Simulation summary

Within rev-vdW-DF2, CH3NC(CH3)(O)NCH3* → Me-amd* + O* on the Rh(111) surface (Me-amd: N,N'-dimethylacetamidinate) (remark: this method missed its lab check) is found to have a reaction barrier measured from the adsorbed reactant of 0.49 eV.
Within r2SCAN, an O atom (bonded to 3 Ga; 3.16 Å from the defect) at an O vacancy (charge 0; the missing O was bonded to 2 Ga and 2 Zn; nearest metals Ga at 1.5 Å, Ga at 1.7 Å, Zn at 2.5 Å, Zn at 2.6 Å and Ga at 3.3 Å) in amorphous GaZnO_x (Ga/Zn = 5/1) (remark: not checked against measurements; a learned potential made the glass; with the core hole its sign may differ) is found to have an O 1s binding energy shift in the initial-state approximation, relative to the O mean in the pristine film of 0.60 eV and an O 1s binding energy shift in the initial-state approximation, relative to the same atom without the defect of -0.22 eV.